First-principles data

With r2SCAN+rVV10, we obtain for C₁₂H₁₂CuN₄O₄ (C2/c) a bulk over shear modulus of 2.35, a longitudinal sound speed of 3.84 km/s, a transverse sound speed of 2.00 km/s, a mean sound speed of 2.24 km/s, a Debye temperature of 317 K and a minimum lattice thermal conductivity of 0.98 W/(m K).
Calculations on CdTlBr₃ (Pnma) with r2SCAN+rVV10 yield a bulk over shear modulus of 2.40, a longitudinal sound speed of 2.60 km/s, a transverse sound speed of 1.34 km/s, a mean sound speed of 1.50 km/s, a Debye temperature of 145 K and a minimum lattice thermal conductivity of 0.31 W/(m K).
With r2SCAN+rVV10, we obtain for NdSBr (P2₁/c) a bulk over shear modulus of 2.08, a longitudinal sound speed of 3.82 km/s, a transverse sound speed of 2.07 km/s, a mean sound speed of 2.31 km/s, a Debye temperature of 226 K and a minimum lattice thermal conductivity of 0.48 W/(m K).
With r2SCAN, we obtain for Sc3Ag2C (Cmmm) (remark: metallic, and in good metals electrons carry most of the heat) a bulk over shear modulus of 3.20, a longitudinal sound speed of 4.80 km/s, a transverse sound speed of 2.26 km/s, a mean sound speed of 2.54 km/s, a Debye temperature of 289 K and a minimum lattice thermal conductivity of 0.76 W/(m K).
Calculations on IrRh₅ (Cmmm) with r2SCAN (remark: metallic, and in good metals electrons carry most of the heat) yield a bulk over shear modulus of 1.71, a longitudinal sound speed of 6.11 km/s, a transverse sound speed of 3.50 km/s, a mean sound speed of 3.89 km/s, a Debye temperature of 483 K and a minimum lattice thermal conductivity of 1.3 W/(m K).
With r2SCAN, we obtain for Sr3RhTiO7 (I4mm) (remark: metallic, and in good metals electrons carry most of the heat) a bulk over shear modulus of 1.84, a longitudinal sound speed of 6.86 km/s, a transverse sound speed of 3.85 km/s, a mean sound speed of 4.28 km/s, a Debye temperature of 543 K and a minimum lattice thermal conductivity of 1.5 W/(m K).
Calculations on La2MgZn3Ge4 (P-4m2) with r2SCAN (remark: metallic, and in good metals electrons carry most of the heat) yield a bulk over shear modulus of 2.19, a longitudinal sound speed of 4.24 km/s, a transverse sound speed of 2.26 km/s, a mean sound speed of 2.52 km/s, a Debye temperature of 274 K and a minimum lattice thermal conductivity of 0.65 W/(m K).
With r2SCAN+rVV10, we obtain for C₁₄H₁₈CdO₁₂S₂ (P1̄) a bulk over shear modulus of 2.71, a longitudinal sound speed of 4.27 km/s, a transverse sound speed of 2.12 km/s, a mean sound speed of 2.38 km/s, a Debye temperature of 337 K and a minimum lattice thermal conductivity of 1.1 W/(m K).
Calculations on CrMnGeO₆ (P4₂nm) with r2SCAN+U yield a bulk over shear modulus of 2.00, a longitudinal sound speed of 8.80 km/s, a transverse sound speed of 4.82 km/s, a mean sound speed of 5.38 km/s, a Debye temperature of 760 K and a minimum lattice thermal conductivity of 2.3 W/(m K).
Calculations on Cu6AlSn (Pmm2) with r2SCAN (remark: metallic, and in good metals electrons carry most of the heat) yield a bulk over shear modulus of 2.64, a longitudinal sound speed of 4.97 km/s, a transverse sound speed of 2.49 km/s, a mean sound speed of 2.80 km/s, a Debye temperature of 353 K and a minimum lattice thermal conductivity of 1.0 W/(m K).
Calculations on C14H10N4O6Zn (P-1) with r2SCAN+rVV10 yield a bulk over shear modulus of 2.06, a longitudinal sound speed of 3.72 km/s, a transverse sound speed of 2.02 km/s, a mean sound speed of 2.26 km/s, a Debye temperature of 310 K and a minimum lattice thermal conductivity of 0.92 W/(m K).
Calculations on hedenbergite (FeCaSi₂O₆) with r2SCAN+U yield a bulk over shear modulus of 2.28, a longitudinal sound speed of 7.12 km/s, a transverse sound speed of 3.74 km/s, a mean sound speed of 4.19 km/s, a Debye temperature of 555 K and a minimum lattice thermal conductivity of 1.6 W/(m K).
Calculations on Ti₃PtN₂ (P6₃/mmc) with r2SCAN (remark: metallic, and in good metals electrons carry most of the heat) yield a bulk over shear modulus of 2.14, a longitudinal sound speed of 6.77 km/s, a transverse sound speed of 3.63 km/s, a mean sound speed of 4.05 km/s, a Debye temperature of 533 K and a minimum lattice thermal conductivity of 1.5 W/(m K).
With r2SCAN, we obtain for ZnPd₇Sr₂P₃ (I4̄m2) (remark: metallic, and in good metals electrons carry most of the heat) a bulk over shear modulus of 2.73, a longitudinal sound speed of 4.77 km/s, a transverse sound speed of 2.37 km/s, a mean sound speed of 2.66 km/s, a Debye temperature of 305 K and a minimum lattice thermal conductivity of 0.79 W/(m K).
With r2SCAN, we obtain for Al₃Co₇ (C2/m) (remark: metallic, and in good metals electrons carry most of the heat) a bulk over shear modulus of 1.64, a longitudinal sound speed of 6.70 km/s, a transverse sound speed of 3.89 km/s, a mean sound speed of 4.31 km/s, a Debye temperature of 570 K and a minimum lattice thermal conductivity of 1.6 W/(m K).
Calculations on Sn₂In₂S₅ (C2/m) with r2SCAN+rVV10 yield a bulk over shear modulus of 1.96, a longitudinal sound speed of 3.65 km/s, a transverse sound speed of 2.01 km/s, a mean sound speed of 2.24 km/s, a Debye temperature of 228 K and a minimum lattice thermal conductivity of 0.50 W/(m K).
Calculations on Sc4CoNi3 (P4/mmm) with r2SCAN (remark: metallic, and in good metals electrons carry most of the heat) yield a bulk over shear modulus of 2.01, a longitudinal sound speed of 5.81 km/s, a transverse sound speed of 3.18 km/s, a mean sound speed of 3.54 km/s, a Debye temperature of 422 K and a minimum lattice thermal conductivity of 1.1 W/(m K).
Calculations on Ta₃S₅ (P1) with r2SCAN (remark: metallic, and in good metals electrons carry most of the heat) yield a bulk over shear modulus of 1.44, a longitudinal sound speed of 4.84 km/s, a transverse sound speed of 2.91 km/s, a mean sound speed of 3.22 km/s, a Debye temperature of 364 K and a minimum lattice thermal conductivity of 0.86 W/(m K).
Calculations on C₈H₇CoN₃O₂S₂ (P1̄) with r2SCAN+rVV10 yield a bulk over shear modulus of 3.24, a longitudinal sound speed of 3.43 km/s, a transverse sound speed of 1.60 km/s, a mean sound speed of 1.80 km/s, a Debye temperature of 236 K and a minimum lattice thermal conductivity of 0.71 W/(m K).
Calculations on GaPt₂ScSr (I4̄m2) with r2SCAN (remark: metallic, and in good metals electrons carry most of the heat) yield a bulk over shear modulus of 3.38, a longitudinal sound speed of 3.81 km/s, a transverse sound speed of 1.76 km/s, a mean sound speed of 1.98 km/s, a Debye temperature of 213 K and a minimum lattice thermal conductivity of 0.53 W/(m K).
With r2SCAN, we obtain for Ga₃Pd₅ (Cmmm) (remark: metallic, and in good metals electrons carry most of the heat) a bulk over shear modulus of 3.18, a longitudinal sound speed of 4.71 km/s, a transverse sound speed of 2.22 km/s, a mean sound speed of 2.50 km/s, a Debye temperature of 304 K and a minimum lattice thermal conductivity of 0.85 W/(m K).
With r2SCAN, we obtain for Cu₂RhCa₂ (Immm) (remark: metallic, and in good metals electrons carry most of the heat) a bulk over shear modulus of 2.52, a longitudinal sound speed of 4.50 km/s, a transverse sound speed of 2.29 km/s, a mean sound speed of 2.57 km/s, a Debye temperature of 284 K and a minimum lattice thermal conductivity of 0.70 W/(m K).
Calculations on LaRhPdGe2 (P4/nmm) with r2SCAN (remark: metallic, and in good metals electrons carry most of the heat) yield a bulk over shear modulus of 4.01, a longitudinal sound speed of 4.47 km/s, a transverse sound speed of 1.93 km/s, a mean sound speed of 2.18 km/s, a Debye temperature of 243 K and a minimum lattice thermal conductivity of 0.65 W/(m K).
With r2SCAN+rVV10, we obtain for In₂BaTe₄ (P4/nbm) a bulk over shear modulus of 1.71, a longitudinal sound speed of 2.78 km/s, a transverse sound speed of 1.59 km/s, a mean sound speed of 1.77 km/s, a Debye temperature of 158 K and a minimum lattice thermal conductivity of 0.30 W/(m K).